DFT results

When ordered Hf$_{0.5}$Ti$_{0.5}$Nb$_2$Ga$_3$ [C2/m] is calculated with DFT-PBEsol, the longitudinal wave speed c$_L$ in a polycrystal is 4.993 km s⁻¹, the v$_t$ (polycrystal) is 2.445 km s⁻¹ and the Debye temperature Θ$_D$ from the average sound velocity is 323.6 K.
We ran DFT-r2SCAN on ordered Ga$_{0.4}$Al$_{0.6}$P$_{0.4}$Sb$_{0.6}$ [Cm] and found that its cell volume per atom is 25.5 Å³/atom.
When InGa4BAs6 [Pm] is calculated with DFT-HSE06 (remark: doubtful: it includes the strain energy of another functional's geometry), the enthalpy of mixing ΔH$_{mix}$ from the Pm end members In$_5$BAs$_6$ and Ga$_5$BAs$_6$ is 12.93 meV/atom.
We ran PBEsol+SOC on a 2D form of CoFCl [P2$_1$/m] (1 layer) and found that its total magnetic moment per atom is 1.00 μ_B/atom.
We ran HISS on a thin film exposing the (001) face of Ti$_5$O$_2$ (about 8 Å thick, with V for the outermost Ti) and found that its calculated band gap is 0.00 eV.
When neutral V$_{Ge}$ (site 3 of 3) in Ge$_5$Si$_2$C [Cmm2] (32-atom cell) is calculated with DFT-HSE06, the density of states N(E) averaged over approximately E$_F$ ± 0.4 eV is 0.183 states/eV per atom.
We ran optB86b-vdW on a neutral Se interstitial in AgCuIn2Se2Te2 [C2] (32-atom cell, from the pure elements) (remark: doubtful: it includes the strain energy of another functional's geometry) and found that its defect formation energy is 1.11 eV.
We ran DFT-HSE06 on the InVSe$_2$(11-20) surface [P-6m2] (9.8 Å film) and found that its calculated band gap is 0.00 eV.